According to GGA-PBEsol, tetragonal CoLiSi (P4/nmm) has a magnetic moment of 0.00 μB per atom. At the r2SCAN+rVV10 level, orthorhombic ordered ZnTe0.75S0.25 (Pmn2_1) shows a volume of 25.7 Å³ per atom. At the r²SCAN level, monoclinic BeBaSi2O6 (Cc) shows a volume of 17.8 Å³ per atom. At the HSE06 level, orthorhombic ZrSeS2 (Pnma) shows a calculated band gap of 1.84 eV.